Simulation summary

formula & symmetry & functional & remark & E$_{f}$ [eV atom⁻¹] \\
\hline
CsMnAs & P4/nmm & rVV10 & not the ground state & -0.26 \\
Al$_{4}$AsP$_{2}$Sb & No. 115 & r²SCAN+D4 & doubtful: it includes the strain energy of another functional's geometry & -0.53 \\
AlCs$_{2}$ScTe$_{4}$ & No. 5 & PET-OMAD-S (machine-learned potential) & - & -0.99 \\
Al$_{2}$AsCuSe$_{2}$ & No. 119 & PBEsol & - & -0.53 \\